Calculated properties

Li2Fe2TeSe3 (C2) by r²SCAN -> net magnetic moment μ 0.0 Bohr magnetons per atom
BaCu₂SnSe₄ (Ama2) by HSEsol -> net magnetic moment μ 0.0 Bohr magnetons per atom
YCu6O8 (Fm-3m) by r²SCAN -> net magnetic moment μ 0.1 Bohr magnetons per atom
KZnSb₅O₁₂ (R3̄m) by r²SCAN -> net magnetic moment μ 0.0 Bohr magnetons per atom